Computed values

Ta3WSe2S6 [Imm2, orthorhombic] by r²SCAN+rVV10 → Drude plasma frequency 1.46 eV, rms Fermi velocity ⟨v_F²⟩^(1/2) 2.49 ×10⁵ m/s, ρλ 63.4 ×10⁻¹⁶ Ω m², smallest principal plasma frequency 0.21 eV, Drude plasma energy (maximum over directions) 1.90 eV, figure of merit ρλ along the optimal transport axis 38.2 ×10⁻¹⁶ Ω m²
SrAu5Al [I-4m2, tetragonal] by r²SCAN → Drude plasma frequency 4.46 eV, rms Fermi velocity ⟨v_F²⟩^(1/2) 6.84 ×10⁵ m/s, ρλ 19.8 ×10⁻¹⁶ Ω m², smallest principal plasma frequency 4.43 eV, Drude plasma energy (maximum over directions) 4.53 eV, figure of merit ρλ along the optimal transport axis 19.8 ×10⁻¹⁶ Ω m²
Cu5Si2Te7 [C2] by r²SCAN+rVV10 → Drude plasma frequency 2.25 eV, rms Fermi velocity ⟨v_F²⟩^(1/2) 3.97 ×10⁵ m/s, ρλ 41.8 ×10⁻¹⁶ Ω m², smallest principal plasma frequency 1.90 eV, Drude plasma energy (maximum over directions) 2.43 eV, figure of merit ρλ along the optimal transport axis 36.1 ×10⁻¹⁶ Ω m²
Bi2MnIrO8 [Cmmm, orthorhombic] by r²SCAN+U → Drude plasma frequency 1.81 eV, rms Fermi velocity ⟨v_F²⟩^(1/2) 2.56 ×10⁵ m/s, ρλ 45.6 ×10⁻¹⁶ Ω m², smallest principal plasma frequency 1.27 eV, Drude plasma energy (maximum over directions) 2.14 eV, figure of merit ρλ along the optimal transport axis 31.1 ×10⁻¹⁶ Ω m²
Ba2MgPd3As4 [P-4m2, tetragonal] by r²SCAN → Drude plasma frequency 3.48 eV, rms Fermi velocity ⟨v_F²⟩^(1/2) 5.60 ×10⁵ m/s, ρλ 23.6 ×10⁻¹⁶ Ω m², smallest principal plasma frequency 2.11 eV, Drude plasma energy (maximum over directions) 4.00 eV, figure of merit ρλ along the optimal transport axis 18.1 ×10⁻¹⁶ Ω m²
PtPb [P63/mmc, hexagonal] by r²SCAN → Drude plasma frequency 6.83 eV, rms Fermi velocity ⟨v_F²⟩^(1/2) 9.02 ×10⁵ m/s, ρλ 10.2 ×10⁻¹⁶ Ω m², smallest principal plasma frequency 5.42 eV, Drude plasma energy (maximum over directions) 7.43 eV, figure of merit ρλ along the optimal transport axis 8.68 ×10⁻¹⁶ Ω m²
Ni5GeSe2 [I4/mmm, tetragonal] by r²SCAN+rVV10 → Drude plasma frequency 2.97 eV, rms Fermi velocity ⟨v_F²⟩^(1/2) 3.44 ×10⁵ m/s, ρλ 20.7 ×10⁻¹⁶ Ω m², smallest principal plasma frequency 0.75 eV, Drude plasma energy (maximum over directions) 3.60 eV, figure of merit ρλ along the optimal transport axis 14.2 ×10⁻¹⁶ Ω m²
Ba3AgTe2O9 [P-3m1, trigonal] by r²SCAN → Drude plasma frequency 2.63 eV, rms Fermi velocity ⟨v_F²⟩^(1/2) 8.29 ×10⁵ m/s, ρλ 59.2 ×10⁻¹⁶ Ω m², smallest principal plasma frequency 1.60 eV, Drude plasma energy (maximum over directions) 3.01 eV, figure of merit ρλ along the optimal transport axis 44.9 ×10⁻¹⁶ Ω m²
TiVMn [Imma, orthorhombic] by r²SCAN → Drude plasma frequency 2.78 eV, rms Fermi velocity ⟨v_F²⟩^(1/2) 3.21 ×10⁵ m/s, ρλ 23.5 ×10⁻¹⁶ Ω m², smallest principal plasma frequency 2.38 eV, Drude plasma energy (maximum over directions) 2.99 eV, figure of merit ρλ along the optimal transport axis 20.3 ×10⁻¹⁶ Ω m²
Y8As3PSe3 [R-3m, rhombohedral] by r²SCAN+rVV10 → Drude plasma frequency 2.85 eV, rms Fermi velocity ⟨v_F²⟩^(1/2) 3.94 ×10⁵ m/s, ρλ 27.4 ×10⁻¹⁶ Ω m², smallest principal plasma frequency 2.81 eV, Drude plasma energy (maximum over directions) 2.93 eV, figure of merit ρλ along the optimal transport axis 26.6 ×10⁻¹⁶ Ω m²
Ba2NiIn [Cm, monoclinic] by r²SCAN+rVV10 → Drude plasma frequency 2.29 eV, rms Fermi velocity ⟨v_F²⟩^(1/2) 3.04 ×10⁵ m/s, ρλ 32.4 ×10⁻¹⁶ Ω m², smallest principal plasma frequency 1.43 eV, Drude plasma energy (maximum over directions) 2.78 eV, figure of merit ρλ along the optimal transport axis 22.7 ×10⁻¹⁶ Ω m²
Mn3Co [Cmcm, orthorhombic] by r²SCAN → Drude plasma frequency 2.96 eV, rms Fermi velocity ⟨v_F²⟩^(1/2) 3.10 ×10⁵ m/s, ρλ 19.4 ×10⁻¹⁶ Ω m², smallest principal plasma frequency 2.36 eV, Drude plasma energy (maximum over directions) 3.76 eV, figure of merit ρλ along the optimal transport axis 12.5 ×10⁻¹⁶ Ω m²
Zr3NbRu2 [P4/mmm, tetragonal] by r²SCAN → Drude plasma frequency 4.98 eV, rms Fermi velocity ⟨v_F²⟩^(1/2) 5.22 ×10⁵ m/s, ρλ 10.7 ×10⁻¹⁶ Ω m², smallest principal plasma frequency 3.86 eV, Drude plasma energy (maximum over directions) 5.46 eV, figure of merit ρλ along the optimal transport axis 8.74 ×10⁻¹⁶ Ω m²
Ca2NiAgN [P4/mmm, tetragonal] by r²SCAN → Drude plasma frequency 3.25 eV, rms Fermi velocity ⟨v_F²⟩^(1/2) 4.60 ×10⁵ m/s, ρλ 22.6 ×10⁻¹⁶ Ω m², smallest principal plasma frequency 2.56 eV, Drude plasma energy (maximum over directions) 4.32 eV, figure of merit ρλ along the optimal transport axis 14.2 ×10⁻¹⁶ Ω m²
BaSrAu2In2 [P-3m1, trigonal] by r²SCAN → Drude plasma frequency 4.33 eV, rms Fermi velocity ⟨v_F²⟩^(1/2) 5.02 ×10⁵ m/s, ρλ 14.9 ×10⁻¹⁶ Ω m², smallest principal plasma frequency 3.13 eV, Drude plasma energy (maximum over directions) 4.82 eV, figure of merit ρλ along the optimal transport axis 12.9 ×10⁻¹⁶ Ω m²
NaBa2O [Cmme] by r²SCAN+rVV10 → Drude plasma frequency 2.38 eV, rms Fermi velocity ⟨v_F²⟩^(1/2) 4.47 ×10⁵ m/s, ρλ 39.8 ×10⁻¹⁶ Ω m², smallest principal plasma frequency 2.07 eV, Drude plasma energy (maximum over directions) 2.65 eV, figure of merit ρλ along the optimal transport axis 33.0 ×10⁻¹⁶ Ω m²
Fe14NiIr [Cmmm] by r²SCAN → Drude plasma frequency 4.88 eV, rms Fermi velocity ⟨v_F²⟩^(1/2) 4.71 ×10⁵ m/s, ρλ 12.4 ×10⁻¹⁶ Ω m², smallest principal plasma frequency 4.79 eV, Drude plasma energy (maximum over directions) 5.01 eV, figure of merit ρλ along the optimal transport axis 11.1 ×10⁻¹⁶ Ω m²
Ta4ZnC3 [P63/mmc, hexagonal] by r²SCAN → Drude plasma frequency 1.39 eV, rms Fermi velocity ⟨v_F²⟩^(1/2) 4.01 ×10⁵ m/s, ρλ 111 ×10⁻¹⁶ Ω m², smallest principal plasma frequency 1.10 eV, Drude plasma energy (maximum over directions) 1.51 eV, figure of merit ρλ along the optimal transport axis 95.4 ×10⁻¹⁶ Ω m²
Au8Ge2Bi [C2/m, monoclinic] by r²SCAN → Drude plasma frequency 4.77 eV, rms Fermi velocity ⟨v_F²⟩^(1/2) 7.22 ×10⁵ m/s, ρλ 16.8 ×10⁻¹⁶ Ω m², smallest principal plasma frequency 4.09 eV, Drude plasma energy (maximum over directions) 5.35 eV, figure of merit ρλ along the optimal transport axis 13.5 ×10⁻¹⁶ Ω m²
TaPdAu2 [P21/m, monoclinic] by r²SCAN → Drude plasma frequency 2.94 eV, rms Fermi velocity ⟨v_F²⟩^(1/2) 3.64 ×10⁵ m/s, ρλ 23.1 ×10⁻¹⁶ Ω m², smallest principal plasma frequency 2.68 eV, Drude plasma energy (maximum over directions) 3.17 eV, figure of merit ρλ along the optimal transport axis 19.2 ×10⁻¹⁶ Ω m²
SrYMg6 [Amm2, orthorhombic] by r²SCAN → Drude plasma frequency 3.96 eV, rms Fermi velocity ⟨v_F²⟩^(1/2) 4.86 ×10⁵ m/s, ρλ 16.2 ×10⁻¹⁶ Ω m², smallest principal plasma frequency 3.88 eV, Drude plasma energy (maximum over directions) 4.03 eV, figure of merit ρλ along the optimal transport axis 15.9 ×10⁻¹⁶ Ω m²
Ca3NiC4 [C2/m, monoclinic] by r²SCAN → Drude plasma frequency 2.99 eV, rms Fermi velocity ⟨v_F²⟩^(1/2) 3.70 ×10⁵ m/s, ρλ 22.4 ×10⁻¹⁶ Ω m², smallest principal plasma frequency 2.33 eV, Drude plasma energy (maximum over directions) 3.54 eV, figure of merit ρλ along the optimal transport axis 17.3 ×10⁻¹⁶ Ω m²
LiY4Se5 [I4/m, tetragonal] by r²SCAN → Drude plasma frequency 4.26 eV, rms Fermi velocity ⟨v_F²⟩^(1/2) 7.29 ×10⁵ m/s, ρλ 20.4 ×10⁻¹⁶ Ω m², smallest principal plasma frequency 3.65 eV, Drude plasma energy (maximum over directions) 5.27 eV, figure of merit ρλ along the optimal transport axis 13.5 ×10⁻¹⁶ Ω m²
Ni4SbAs [Imma, orthorhombic] by r²SCAN → Drude plasma frequency 3.75 eV, rms Fermi velocity ⟨v_F²⟩^(1/2) 3.45 ×10⁵ m/s, ρλ 12.9 ×10⁻¹⁶ Ω m², smallest principal plasma frequency 2.95 eV, Drude plasma energy (maximum over directions) 4.71 eV, figure of merit ρλ along the optimal transport axis 8.30 ×10⁻¹⁶ Ω m²